[r²SCAN] W5Si3 in I4/mcm, dilute As solute (remark: it replaces Si; with a chemical potential of -0.47 eV for the replaced atom): solution energy E_sol (elemental solute reference) = 1.08 eV
[r²SCAN] Pt in Fm-3m, dilute In solute (remark: it replaces Pt): solution energy E_sol (elemental solute reference) = -1.60 eV, heat of solution ΔH_sol at the solubility limit = 0.13 eV, ΔV = 3.4 Å³ per solute atom, E_bind of the solute with its most strongly bound neighboring vacancy = 0.08 eV
[r²SCAN] tetragonal Mo5Si3, dilute Ge dopant (remark: it replaces Si; with a chemical potential of -0.75 eV for the replaced atom): solution energy E_sol (elemental solute reference) = 0.00 eV
[r²SCAN+rVV10] Cu2GeTe3 in Imm2, dilute B solute on Ge's site (remark: with a chemical potential of -0.14 eV for the replaced atom): solution energy E_sol (elemental solute reference) = 0.79 eV
[r²SCAN] L10 FePd, dilute W dopant (remark: it replaces Fe; with a chemical potential of -0.02 eV for the replaced atom): solution energy E_sol (elemental solute reference) = 0.85 eV
[r²SCAN] D019 WCo3, dilute Sb dopant (remark: it replaces W; with a chemical potential of 0.0 eV for the replaced atom): solution energy E_sol (elemental solute reference) = 1.01 eV
[r²SCAN] nickel palladium telluride (NiPd2Te2) in Ibam, dilute Ga dopant (remark: it replaces Te; with a chemical potential of -0.4 eV for the replaced atom): solution energy E_sol (elemental solute reference) = -0.74 eV
[r²SCAN] Ni3P-type Ta3Ge, dilute Si dopant (remark: it replaces Ge; with a chemical potential of -1.24 eV for the replaced atom): solution energy E_sol (elemental solute reference) = -1.84 eV
[r²SCAN] molybdenum carbide (Mo2C) in P-31m, dilute Pd dopant (remark: it replaces Mo; with a chemical potential of -0.02 eV for the replaced atom): solution energy E_sol (elemental solute reference) = 1.23 eV
[r²SCAN] Ti8GeSi7 in P-1, dilute P solute (remark: it replaces Ge; with a chemical potential of 0.0 eV for the replaced atom): solution energy E_sol (elemental solute reference) = -0.89 eV
[r²SCAN] antiperovskite Mn3SnN, dilute Cu dopant (remark: it replaces Sn; with a chemical potential of -0.14 eV for the replaced atom): solution energy E_sol (elemental solute reference) = 0.45 eV
[r²SCAN] zirconium silicide (ZrSi2) in Cmcm, dilute P dopant (remark: it replaces Si; with a chemical potential of -0.01 eV for the replaced atom): solution energy E_sol (elemental solute reference) = -0.13 eV
[r²SCAN] B2 NiAl, dilute Nb dopant (remark: it replaces Al; with a chemical potential of -1.14 eV for the replaced atom): solution energy E_sol (elemental solute reference) = 0.34 eV
[r²SCAN] Y5Ru2 in C2/c, dilute Al solute (remark: it replaces Y; with a chemical potential of -0.26 eV for the replaced atom): solution energy E_sol (elemental solute reference) = -0.30 eV
[r²SCAN] fcc Ir in Fm-3m, dilute Sn solute (remark: it replaces Ir): solution energy E_sol (elemental solute reference) = 0.57 eV, heat of solution ΔH_sol at the solubility limit = 1.07 eV, ΔV = 4.8 Å³ per solute atom, E_bind of the solute with its most strongly bound neighboring vacancy = 0.30 eV
[r²SCAN] scandium zirconium nitride (ScZrN2) in P4/mmm, dilute Ni dopant (remark: it replaces Sc; with a chemical potential of -3.49 eV for the replaced atom): solution energy E_sol (elemental solute reference) = 1.40 eV
[r²SCAN] post-perovskite CaIrO3, dilute Co dopant (remark: it replaces Ir; with a chemical potential of -0.12 eV for the replaced atom): solution energy E_sol (elemental solute reference) = -0.86 eV
[r²SCAN] titanium oxide (Ti6O) in P-31c, dilute As dopant (remark: it replaces Ti; with a chemical potential of -0.03 eV for the replaced atom): solution energy E_sol (elemental solute reference) = -0.55 eV
[r²SCAN] nickel palladium germanide (NiPdGe) in P4/nmm, dilute V dopant (remark: it replaces Pd; with a chemical potential of -0.78 eV for the replaced atom): solution energy E_sol (elemental solute reference) = 0.13 eV
[r²SCAN] tetragonal perovskite SrRuO3 in I4/mcm, dilute Cr dopant (remark: it replaces Ru; with a chemical potential of -1.12 eV for the replaced atom): solution energy E_sol (elemental solute reference) = -4.75 eV
[r²SCAN] Zr5SiSb3 in P6_3/mcm, dilute Si-site B (remark: with a chemical potential of -1.56 eV for the replaced atom): solution energy E_sol (elemental solute reference) = -1.27 eV
[r²SCAN] rock-salt HfN, dilute Fe dopant (remark: it replaces Hf; with a chemical potential of -1.16 eV for the replaced atom): solution energy E_sol (elemental solute reference) = 1.72 eV
[r²SCAN] lanthanum vanadium nitride (La3V2N6) in I4/mmm, dilute Si dopant (remark: it replaces V; with a chemical potential of -2.29 eV for the replaced atom): solution energy E_sol (elemental solute reference) = -1.00 eV
[r²SCAN] intermetallic TiAl3 in I4/mmm, dilute Ag dopant (remark: it replaces Al; with a chemical potential of -0.34 eV for the replaced atom): solution energy E_sol (elemental solute reference) = 0.34 eV
[r²SCAN] tungsten germanide (WGe2) in I4/mmm, dilute Ga dopant (remark: it replaces Ge; with a chemical potential of 0.0 eV for the replaced atom): solution energy E_sol (elemental solute reference) = -0.37 eV
[r²SCAN] tungsten carbide (W2C) in P-31m, dilute Mo dopant (remark: it replaces W; with a chemical potential of 0.0 eV for the replaced atom): solution energy E_sol (elemental solute reference) = -0.23 eV
[r²SCAN+rVV10] hexagonal Sb2Te in P-3m1, dilute Mn dopant (remark: it replaces Sb; with a chemical potential of 0.0 eV for the replaced atom): solution energy E_sol (elemental solute reference) = -1.04 eV
[r²SCAN] tetragonal Fe2B, dilute Fe-site Zr (remark: with a chemical potential of -0.19 eV for the replaced atom): solution energy E_sol (elemental solute reference) = 1.26 eV
[r²SCAN] La9Ru4In5 in I4/mmm, dilute Sc solute (remark: it replaces La; with a chemical potential of -0.54 eV for the replaced atom): solution energy E_sol (elemental solute reference) = -0.15 eV
[r²SCAN] intermetallic ZrRhSn in P-62c, dilute Si dopant (remark: it replaces Sn; with a chemical potential of -0.77 eV for the replaced atom): solution energy E_sol (elemental solute reference) = -1.12 eV
[r²SCAN] ThSi2-type YSi2 in I4_1/amd, dilute Zr dopant (remark: it replaces Y; with a chemical potential of -1.93 eV for the replaced atom): solution energy E_sol (elemental solute reference) = -0.85 eV
[r²SCAN] B2 RuAl, dilute Sn dopant (remark: it replaces Al; with a chemical potential of -1.42 eV for the replaced atom): solution energy E_sol (elemental solute reference) = -0.04 eV